Simulation summary

We ran ωB97M-V/SMD//B3LYP-D4 on the 3rd TS for Ge-Si cleavage with HF2⁻(aq) as the etching species and the Ge(SiH3)(OH)2-SiH3 cluster standing in for SiGe (1 further explicit water, etchant at 1 mol/L, associative path; at this point: 3 H transfers) and found that its IAO atomic charge at the Ge centre is 1.35 e and its IAO charge q(Si) of the leaving atom is -0.06 e.
When HfCl4 adsorbed on a full inhibitor layer of bis(dimethylamino)dimethylsilane (bound by SiMe2(NMe2)2 + H* → SiC4H12N* + C2H7N; 2.1 per nm²), less one molecule per cell, on amorphous SiO2 with 4.1 OH per nm² (1.45 nm² cell, gas at 10 Pa) is calculated with transition-state theory on ωB97M-V//r²SCAN+rVV10 (remark: not checked against measurements; one patch of a glass that a learned potential made; the reference layer relaxed to a lower form; the slab has a lower form; with estimated vibrations), the log10(θ) at adsorption-desorption equilibrium for the intact molecule, 250 °C, reactions ignored is -0.5.
When an O atom (bonded to 1 In and 2 Ga; 3.73 Å from the defect) at interstitial H (charge -1; as a hydroxyl; nearest metals Ga at 2.3 Å, In at 2.5 Å, In at 2.8 Å, In at 3.1 Å and In at 3.4 Å) in a-InGaO (In:Ga = 1:1) is calculated with LAK on r²SCAN geometries (remark: such values missed their lab check; a learned potential made the glass; metals trap two of the electrons, and in HSE06 such forms are almost never as stable as charge +1; includes a lasting rearrangement of the glass), the ¹⁷O quadrupolar coupling constant C_Q is 5.95 MHz.
We ran HSE06 on r²SCAN geometries on an In atom (bonded to 6 O at 2.08 to 2.30 Å) in non-crystalline In–Ga–Zn oxide with [In]:[Ga]:[Zn] = 4:1:1 (defect-free, quenched sample 1) (remark: such values missed their lab check, which had only other elements; a learned potential made the glass) and found that its C_Q(¹¹⁵In) is -205 MHz.
When gaseous PbOCl (name: chlorooxolead) is calculated with binary-encounter-Bethe (BEB) theory on Hartree-Fock orbitals with an ωB97M-V threshold (remark: not checked against measurements; too low, as an outer core shell is left out), the total cross section for ionization by electron impact at 100 eV is 7.86 Å², the total cross section for ionization by electron impact at 200 eV is 6.13 Å², the total cross section for ionization by electron impact at 500 eV is 3.55 Å² and the total cross section for ionization by electron impact at 1000 eV is 2.14 Å².
We ran HSE06+rVV10 on r²SCAN+rVV10 geometries on one Ir atom on free-standing monolayer 1H-WS2 with two neighbouring empty S columns (where it lands, in a periodic sheet of 77 atoms) and found that its HOMO level, with the atom-side vacuum level as zero is -5.71 eV and its LUMO energy relative to the vacuum level on the atom's side is -4.75 eV.
We ran HISS on a Si dangling bond (backed by one Ge, one O and one Si) with P in place of the Si near the interface of HfO2/SiO2 on Si0.5Ge0.5(001) strained to Si (0.6 Å into the Si0.5Ge0.5 from interface 1, the upper (001) face of Si0.5Ge0.5 against SiO2) (remark: one site in one model; shallow levels aren't counted) and found that its sole stable charge state within the Si0.5Ge0.5 band gap is 0.00 e.
When the P21/c monoclinic phase of ZrO2 with Ce dopants occupying 12.5% of cation sites (stress-free, one quasi-random Zr28Ce4O64 cell) is calculated with LDA, the shortest pseudocubic lattice parameter is 5.150 Å, the second-longest pseudocubic lattice parameter is 5.213 Å and the largest of the three pseudocubic cell lengths is 5.291 Å.
When the gas-phase reaction GeF2Cl2 → GeF2Cl + Cl is calculated with CCSD(T)//PBE0-D3(BJ), the BDE_298 is 388.4 kJ/mol.
When the reaction MoCp(CO)2(NO)* → Mo(cyclo[CCHCHCHCH])(CO)2(NO)* + H* on Mo(110) precovered with 4.6 H per nm² (1.75 nm² cell) is calculated with r²SCAN+rVV10//rev-vdW-DF2 (remark: the same calculation in rev-vdW-DF2 missed its lab check on clean surfaces' barriers; the barrier may be too high, as the path starts above the reactants' lowest state), the intrinsic activation energy of the surface step, from the adsorbed reactant is 1.59 eV, the energy of the activated complex relative to the reactant in the gas phase is -5.15 eV and the change in transition-state energy from the clean surface, with both energies relative to the gas is -0.44 eV.
When the gas-phase reaction Sb(NHMe)3 → SbH(NHMe)2 + HN=CH2 is calculated with transition-state theory on PBE0-D3(BJ) (remark: not checked against measurements), the log10 of the high-pressure-limit rate constant in s⁻¹ at 200 °C is -8.3, the log10 of the high-pressure-limit rate constant in s⁻¹ at 300 °C is -4.5 and the log10 of the high-pressure-limit rate constant in s⁻¹ at 400 °C is -1.9.
We ran r²SCAN+rVV10 on polar orthorhombic Hf0.25Zr0.75O2 (space group 29) with a cation-site Ce fraction of 6.25% (stress-free, one quasi-random Zr23Hf7Ce2O64 cell) (remark: not checked against measurements) and found that its average ion-clamped dielectric constant ε_∞ is 5.12.
We ran r2SCAN on an O atom (neighbours Ga at 1.84 Å (which has 3 O), Ga at 1.91 Å (4 O), In at 2.27 Å (6 O); 2.16 Å from the defect) at an O vacancy (charge +1; the missing O was bonded to 1 In and 2 Ga; nearest metals Ga at 1.7 Å, Ga at 2.2 Å, In at 2.2 Å, In at 3.2 Å and Ga at 3.2 Å) in amorphous In-Ga oxide (In:Ga = 3:1) (remark: not checked against measurements; a learned potential made the glass; this form is never the stable one in HSE06) and found that its isotropic component of the ¹⁷O hyperfine tensor is -54.5 MHz, its principal ¹⁷O HFCC (smallest in magnitude) is -41.7 MHz, its intermediate-magnitude principal value of the ¹⁷O hyperfine tensor is -42.2 MHz and its largest-magnitude principal value of the ¹⁷O hyperfine tensor is -79.7 MHz.
We ran r²SCAN + T-matrix and Boltzmann transport on Ni replacing Si in zinc blende GeSi (ordered model, neutral, 1e20 defects/cm³) (remark: this method missed its lab check; rough, as its electronic state depends on the k-points; the real, disordered material conducts heat much less well) and found that its average rate of phonon scattering by defects at 0.5 THz is 2.3 ns⁻¹, its average rate of phonon scattering by defects at 1 THz is 590 ns⁻¹, its average rate of phonon scattering by defects at 1.5 THz is 150 ns⁻¹, its average rate of phonon scattering by defects at 2 THz is 84 ns⁻¹, its average rate of phonon scattering by defects at 3 THz is 100 ns⁻¹ and its average rate of phonon scattering by defects at 4 THz is 93 ns⁻¹.
When an In atom (bonded to 4 O; to 5 O without the defect; 3.29 Å from the defect) at interstitial H (charge -1; as H on metal; nearest metals Zn at 1.6 Å, Zn at 1.7 Å, In at 3.2 Å, In at 3.2 Å and Ga at 3.3 Å) in a-InGaZnO4 is calculated with r2SCAN (remark: such values missed their lab check, which had only other elements; a learned potential made the glass; usually not the lowest form at this charge), the C_Q(¹¹⁵In) is 115 MHz and the electric field gradient asymmetry parameter is 0.17.
When hydrogen trapped by the titanium vacancy in RuTi [Pm-3m, no. 221] (H next to 2 Ru and 2 Ti) is calculated with PBEsol on rescaled r²SCAN geometries (remark: not checked against measurements; it has a very soft mode at the vacancy, so its vibrations are rough), the vacancy trap binding energy for the hydrogen interstitial (attraction positive, r2SCAN ZPVE included) is 1.00 eV.